First-principles data

Q: What does r²SCAN+rVV10 give for LiNbSeS (P6_3mc)?
A: The V/N is 16.8 Å³ per atom.

Q: What does DFT-r2SCAN give for Sc6Ti3C8 (P-31m)?
A: The magnetic moment is 0.00 μ_B/atom.

Q: What does the Bethe-Salpeter equation (on r²SCAN's bands) give for Hf2As4O13 (P2_1) (gap: G0W0)?
A: The lowest singlet exciton binding energy from the Bethe–Salpeter equation is 0.853 eV, the offset above S1 of the lowest singlet exciton that is not optically dark is 0.000 meV and the ΔEST is 966.4 meV.

Q: What does DFT-r2SCAN give for Ti3Cd (Pm-3n)?
A: The magnetic moment is 0.00 μ_B/atom.

Task: estimate the DFT-r2SCAN result for Be2SiC2 (Pmm2).
Answer: E_f -0.26 eV per atom

Q: What does DFT-r2SCAN give for Sc2OsSi2 (Pbam)?
A: The incompressibility is 142 GPa.

Q: What does DFT-r2SCAN give for Pb2Ta2O7 (P2/c)?
A: The magnetic moment is 0.00 μ_B/atom.

Q: What does DFT-HSE06 give for Li2C5O5·2H2O (C2/c)?
A: The computed lowest direct bandgap is 2.46 eV.

Task: estimate the DFT-r2SCAN result for Co2NiGe3 (Pnma).
Answer: N(EF) 0.33 per eV per atom

Task: estimate the DFT-r2SCAN result for Zr8AgAl2Bi4N4 (Pm).
Answer: magnetic moment 0.00 μ_B/atom

Task: estimate the r²SCAN+U+rVV10 result for PdV2F12 (P2_1).
Answer: mass per unit volume 3.90 g/cm³ and decomposition energy ΔEd (compound minus competing phases) -15 meV/atom

Q: What does DFT-r2SCAN give for KCa2Au4 (I4/mmm)?
A: The E_f is -0.63 eV per atom.

Q: What does DFT-HSE06 give for Zn2I2BrCl (Cmc2_1)?
A: The computed lowest direct bandgap is 3.20 eV, the computed band gap with SOC is 3.17 eV, the mass per unit volume is 3.76 g/cm³ and the decomposition energy ΔEd (compound minus competing phases) is 34 meV/atom.

Q: What does DFT-r2SCAN give for the (310) surface plane of MgHfPtZn (F-43m)?
A: The surface energy σ is 1.49 J m-2.

Task: estimate the r²SCAN+D4 result for Bi2OTeS (P4/nmm).
Answer: incompressibility 62 GPa

Task: estimate the DFT-HSE06 result for CuCrHfS4 (Imma).
Answer: computed electronic band gap 1.11 eV

Q: What does DFT-HSE06 give for Zr4SnTa2O14 (C2/c)?
A: The computed lowest direct bandgap is 3.32 eV.

Q: What does DFT-r2SCAN give for the (21-30) surface plane of Sm3NiAl3Si2 (P-62m) (no spin)?
A: The surface energy σ is 1.27 J m-2.

Task: estimate the DFT-r2SCAN result for Ag2CdSiSeS3 (Cm).
Answer: incompressibility 59 GPa

Task: estimate the DFT-r2SCAN result for MoO3 (P2_12_12).
Answer: E_f -2.06 eV per atom
In the lab, MoO3 (orthorhombic MoO3 type, Pnma) shows a formation enthalpy of -180.3 kcal/mol (298 K).

Task: estimate the DFT-r2SCAN result for the (100) surface plane of Ca4MgNi (F-43m) (no spin).
Answer: surface energy σ 0.65 J m-2

Task: estimate the r²SCAN+rVV10 result for SnTe (R3m).
Answer: computed lowest direct bandgap 0.24 eV
Measurements on SnTe (rock-salt, Fm-3m) find a band gap of 0.3 eV (0 K, direct).

Task: estimate the DFT-r2SCAN result for RaPd5 (P6/mmm).
Answer: computed electronic band gap 0.00 eV

Q: What does r²SCAN+rVV10 give for BiAlO3 (R-3)?
A: The E_f is -2.31 eV per atom.